formula; symmetry; functional; electron effective mass m* [mₑ]
BaHf2O6Sr; P4/mmm; PBEsol; 0.48